## orthorhombic ordered HgS0.5Se0.5 (#59), lattice fixed to that of Cd2SSe
r2SCAN meta-GGA results
remark: doubtful
density of states within about 0.2 eV of the Fermi energy: 0.419 states/eV per atom

## tetragonal Bi3In4Sb (#107)
MS-B86bl results
density of states within about 0.2 eV of the Fermi energy: 0.253 states/eV per atom

## monoclinic Zn2Cu4SiGeS8 (#5), uniaxial [010] strain of +3%, laterally clamped
BEEF-vdW results
direction-averaged hole mass m_h (harmonic mean): 0.748 mₑ

## Ag2HgSbTe4 (I-42m)
HSE06 hybrid DFT results
calculated bandgap: 0.00 eV

## rhombohedral Ru3SrBa2O9 (#166)
SevenNet-l3i5 (machine-learned potential) results
mean atomic volume: 14.0 Å³ per atom

## tetragonal WCs2Br4I2 (#139)
WC results
remark: doubtful: a missing or small moment may come from starting with too little spin, or none
density of states within about 0.2 eV of the Fermi energy: 1.304 states/eV per atom

## Lu3CuO6 (P-1), -1.5% uniaxial strain along [010]
r2SCAN meta-GGA results
mean atomic volume: 12.2 Å³ per atom

## trigonal Mo3NbSe6Te2 (#156), (0001)-plane biaxial strain: +0.8%
rev-vdW-DF2 results
energy relative to the unstrained structure: 1.497 meV atom⁻¹
average of the two in-plane principal stresses (tension taken as positive): 1.453 GPa

## rhombohedral BiInSe2 (#160), uniaxial [1-100] strain of +0.5%
r²SCAN+rVV10 results
calculated E_g^dir: 0.525 eV

## tetragonal Pb5GeSe3S3 (#123)
HSE06 hybrid DFT results
calculated E_g^dir: 0.689 eV
direction-averaged hole mass m_h (harmonic mean): 0.141 mₑ

## tetragonal PtTa2 (#140)
rVV10 results
heat of formation: -0.36 eV per atom

## orthorhombic RbAsS3 (#71)
mBJ results
electron band mass: 1.50 mₑ